Calculated properties

elementary step HCHO* ⟶ HCO* + H* on a Ru(0001) surface precovered with 1,5-cyclooctadiene at 1.3 nm⁻², 1.59 nm² cell, cod: 1,5-cyclooctadiene
functional: harmonic transition-state theory on optB88-vdW//rev-vdW-DF2
remark: the same calculation in rev-vdW-DF2 missed its lab check on clean surfaces' barriers
log10 of the forward rate constant in s⁻¹ (200 °C): 10.4
log10 of the forward rate constant in s⁻¹ (300 °C): 10.9
log10 of the forward rate constant in s⁻¹ (400 °C): 11.3
log10 of the backward rate constant in s⁻¹ (300 °C, per site at unit coverages): 6.8

reaction Ti(N(CH3)2)2Cl2* → Ti(CH3NCH2)(N(CH3)2)Cl2* + H* on Al-terminated γ-TiAl(110) precovered with 3.7 CH3CH(CH2)CH3 per nm², cell cross-section 1.37 nm^2
functional: harmonic transition-state theory on rev-vdW-DF2
remark: this method missed its lab check on clean surfaces' barriers; the surface itself rearranges; the barrier may be too high, as the path starts above the reactants' lowest state; the layer rearranges into a higher form than its reference, and a lower one may exist; may include a further rebuilding of the surface; may be too fast, as any rise to the separated fragments isn't counted
log10 of the forward rate constant in s⁻¹ (200 °C): -8.3
log10 of the forward rate constant in s⁻¹ (300 °C): -4.7
log10 of the forward rate constant in s⁻¹ (400 °C): -2.2

Si$_{2}$H$_{6}$* + F* → SiH$_{3}$SiH$_{2}$* + HF* over Mo(321) at an F precoverage of 10.8 per nm², cell cross-section 1.11 nm^2
functional: harmonic transition-state theory on optB88-vdW//rev-vdW-DF2
remark: the same calculation in rev-vdW-DF2 missed its lab check on clean surfaces' barriers; an adsorbate has partly split; an adsorbed state may be short-lived; it may split as it lands; the barrier may be far too high, as the path may not begin at the reactant's lowest pose
log10 of the forward rate constant in s⁻¹ (200 °C, per site at unit coverages): -5.7
log10 of the forward rate constant in s⁻¹ (300 °C, per site at unit coverages): -2.0
log10 of the forward rate constant in s⁻¹ (400 °C, per site at unit coverages): 0.7

reaction Ir(cod)(Cp)* → Ir(Cp)* + cod* on Ir(111) precovered with 1.2 (Cp) per nm², 1.61 nm² cell, cod: 1,5-cyclooctadiene
functional: harmonic transition-state theory on rev-vdW-DF2
remark: this method missed its lab check on clean surfaces' barriers; a stray imaginary mode, so a lower structure may lie near; DFT didn't follow the whole path; may be too fast, as any rise to the separated fragments isn't counted
log10 of the forward rate constant in s⁻¹ (200 °C): -7.3
log10 of the forward rate constant in s⁻¹ (300 °C): -3.6
log10 of the forward rate constant in s⁻¹ (400 °C): -0.9
log10 of the reaction probability per collision from the gas (300 °C, if the layer doesn't block it): -12.3

reaction Al(CH3CH(CH2)CH3)2* + Ni(tmeda)Cl2* → Al(CH3CH(CH2)CH3)2Cl* + Ni(tmeda)Cl* on Al-terminated NiAl(100), tmeda: tetramethylethylenediamine
functional: harmonic transition-state theory on RPBE//rev-vdW-DF2
remark: the saddle has no imaginary mode on a rigid slab; the barrier may be far too high, as the path may not begin at the reactant's lowest pose
log10 of the forward rate constant in s⁻¹ (200 °C, per site at unit coverages): 6.8
log10 of the forward rate constant in s⁻¹ (300 °C, per site at unit coverages): 8.1
log10 of the forward rate constant in s⁻¹ (400 °C, per site at unit coverages): 9.0
log10 of the backward rate constant in s⁻¹ (300 °C, per site at unit coverages): 7.5

reaction Si(CH3)2(OCH(CH2N(CH3)2)(CH3))* → dmap* + Si(CH3)2* on Ni(111), dmap: 1-dimethylamino-2-propoxide
functional: harmonic transition-state theory on optB88-vdW//rev-vdW-DF2
remark: the same calculation in rev-vdW-DF2 missed its lab check on barriers
log10 of the forward rate constant in s⁻¹ (200 °C): 4.9
log10 of the forward rate constant in s⁻¹ (300 °C): 6.3
log10 of the forward rate constant in s⁻¹ (400 °C): 7.4
log10 of the backward rate constant in s⁻¹ (300 °C, per site at unit coverages): 7.0

loss of one I atom from adsorbed SiI$_{2}$CH$_{2}$CHCH$_{2}$ to the Co/Si-terminated CoSi$_{2}$(110) surface, leaving SiICH$_{2}$CHCH$_{2}$* and I*
functional: harmonic transition-state theory on RPBE//rev-vdW-DF2
log10 of the forward rate constant in s⁻¹ (200 °C): 11.8
log10 of the forward rate constant in s⁻¹ (300 °C): 12.0
log10 of the forward rate constant in s⁻¹ (400 °C): 12.1

the reaction Al(CH3CH(CH2)CH3)3F* → Al(CH3CH(CH2)CH3)3* + F* on Al/Ru-terminated RuAl(110)
functional: harmonic transition-state theory on RPBE//rev-vdW-DF2
log10 of the forward rate constant in s⁻¹ (200 °C): 3.5
log10 of the forward rate constant in s⁻¹ (300 °C): 5.0
log10 of the forward rate constant in s⁻¹ (400 °C): 6.1
log10 of the backward rate constant in s⁻¹ (300 °C, per site at unit coverages): 4.7

H-transfer step from adsorbed CHCHCCH to the Rh(100) surface, CHCHCCH* → CHCCHC* + H*
functional: harmonic transition-state theory on RPBE//rev-vdW-DF2
log10 of the forward rate constant in s⁻¹ (200 °C): 6.5
log10 of the forward rate constant in s⁻¹ (300 °C): 7.7
log10 of the forward rate constant in s⁻¹ (400 °C): 8.5
log10 of the backward rate constant in s⁻¹ (300 °C, per site at unit coverages): 7.4

the reaction SiBrCl2* → SiCl2* + Br* on Sc/Si-terminated ScSi(010) (axes c < a < b)
functional: harmonic transition-state theory on r2SCAN+rVV10//rev-vdW-DF2
remark: the same calculation in rev-vdW-DF2 missed its lab check on barriers
log10 of the forward rate constant in s⁻¹ (200 °C): 11.4
log10 of the forward rate constant in s⁻¹ (300 °C): 11.6
log10 of the forward rate constant in s⁻¹ (400 °C): 11.7
log10 of the backward rate constant in s⁻¹ (300 °C, per site at unit coverages): 0.3

cyclo[CH(SiI$_{3}$)CHCHCHCH](ads) → cyclo[CH(SiI$_{2}$)CHCHCHCH](ads) + I(ads) on Mo/Si-terminated MoSi$_{2}$(110) (tetragonal phase)
functional: harmonic transition-state theory on rev-vdW-DF2
remark: this method missed its lab check on barriers; an earlier saddle may be higher
log10 of the forward rate constant in s⁻¹ (200 °C): 9.9
log10 of the forward rate constant in s⁻¹ (300 °C): 10.2
log10 of the forward rate constant in s⁻¹ (400 °C): 10.4
log10 of the backward rate constant in s⁻¹ (300 °C, per site at unit coverages): -1.6
log10 of the reaction probability per collision from the gas (300 °C): 0.0

surface reaction of adsorbed Zr(CH$_{3}$)Cl$_{3}$ with adsorbed H, giving adsorbed ZrCl$_{3}$ and CH$_{4}$, on the Al-terminated (110) face of D0₂₃-type ZrAl$_{3}$
functional: harmonic transition-state theory on optB88-vdW//rev-vdW-DF2
remark: the same calculation in rev-vdW-DF2 missed its lab check on barriers
log10 of the forward rate constant in s⁻¹ (200 °C, per site at unit coverages): 2.9
log10 of the forward rate constant in s⁻¹ (300 °C, per site at unit coverages): 4.8
log10 of the forward rate constant in s⁻¹ (400 °C, per site at unit coverages): 6.1
log10 of the backward rate constant in s⁻¹ (300 °C, per site at unit coverages): 5.2

the reaction W(CH3)6* → W(CH2)(CH3)5* + H* on Si-terminated tetragonal WSi2(112) precovered with 14.5 Si per nm², 1.24 nm² cell
functional: harmonic transition-state theory on RPBE//rev-vdW-DF2
remark: an adsorbed state may be short-lived; the search may have missed a lower arrangement of the layer; a lower path, on which other bonds change too, may exist; the barrier may be too low, as DFT didn't follow the whole path; may be too fast, as any rise to the separated fragments isn't counted; the reactant is unbound in this method, so this means little
log10 of the forward rate constant in s⁻¹ (200 °C): 0.3
log10 of the forward rate constant in s⁻¹ (300 °C): 2.7
log10 of the forward rate constant in s⁻¹ (400 °C): 4.4

the reaction AlI* → Al* + I* on Al/Cu-terminated θ-CuAl2(101)
functional: harmonic transition-state theory on r2SCAN+rVV10//rev-vdW-DF2
remark: the same calculation in rev-vdW-DF2 missed its lab check on barriers
log10 of the forward rate constant in s⁻¹ (200 °C): 10.6
log10 of the forward rate constant in s⁻¹ (300 °C): 10.8
log10 of the forward rate constant in s⁻¹ (400 °C): 11.0
log10 of the backward rate constant in s⁻¹ (300 °C, per site at unit coverages): 8.1
log10 of the reaction probability per collision from the gas (300 °C): 0.0

reaction Hf(MeCp)2(NH2)* + H* → Hf(MeCp)(NH2)* + MeCpH* on Hf/N-terminated HfN(100), MeCpH: 1-methylcyclopentadiene
functional: harmonic transition-state theory on optB88-vdW//rev-vdW-DF2
remark: the same calculation in rev-vdW-DF2 missed its lab check on barriers; the saddle is only one stage's, and another may be higher; DFT didn't follow the whole path
log10 of the forward rate constant in s⁻¹ (200 °C, per site at unit coverages): 0.3
log10 of the forward rate constant in s⁻¹ (300 °C, per site at unit coverages): 2.6
log10 of the forward rate constant in s⁻¹ (400 °C, per site at unit coverages): 4.2
log10 of the backward rate constant in s⁻¹ (300 °C, per site at unit coverages): 2.9

the reaction Ni(EtCp)2* → Ni(cyclo[C(CHCH3)CHCHCHCH])(EtCp)* + H* on Ni/Si-terminated NiSi(111) precovered with 1.3 (EtCp) per nm², 1.54 nm² cell
functional: harmonic transition-state theory on RPBE//rev-vdW-DF2
log10 of the forward rate constant in s⁻¹ (200 °C): 7.3
log10 of the forward rate constant in s⁻¹ (300 °C): 8.4
log10 of the forward rate constant in s⁻¹ (400 °C): 9.3
log10 of the backward rate constant in s⁻¹ (300 °C, per site at unit coverages): 6.6

the reaction SiF4* → SiF3* + F* on Si-terminated ZrSi2(021) (axes c < a < b)
functional: harmonic transition-state theory on r2SCAN+rVV10//rev-vdW-DF2
remark: the same calculation in rev-vdW-DF2 missed its lab check on barriers; DFT didn't follow the whole path
log10 of the forward rate constant in s⁻¹ (200 °C): 8.9
log10 of the forward rate constant in s⁻¹ (300 °C): 9.4
log10 of the forward rate constant in s⁻¹ (400 °C): 9.7
log10 of the backward rate constant in s⁻¹ (300 °C, per site at unit coverages): 2.0
log10 of the reaction probability per collision from the gas (300 °C): -3.6

cleavage of CH$_{3}$N(CH$_{3}$)CH$_{2}$C(CH$_{3}$)O* into CH$_{3}$N(CH$_{3}$)CHC(CH$_{3}$)O* and H* on Al/Cu-terminated η2-CuAl(001) (setting with b shortest and a longest)
functional: harmonic transition-state theory on rev-vdW-DF2
remark: this method missed its lab check on barriers; a much lower path may exist
log10 of the forward rate constant in s⁻¹ (200 °C): 2.2
log10 of the forward rate constant in s⁻¹ (300 °C): 4.4
log10 of the forward rate constant in s⁻¹ (400 °C): 5.9
log10 of the backward rate constant in s⁻¹ (300 °C, per site at unit coverages): 4.5
log10 of the reaction probability per collision from the gas (300 °C): 0.0